Simulation summary

## cubic AsB, substitutional lanthanum on the boron site
r2SCAN meta-GGA results
distance from the La atom to its nearest neighbour, As (charge +1): 2.58 Å
displacement of the La atom from the lattice site (charge +1): 0.90 Å
distance from the La atom to its nearest neighbour, As (charge 0): 2.64 Å
displacement of the La atom from the lattice site (charge 0): 0.90 Å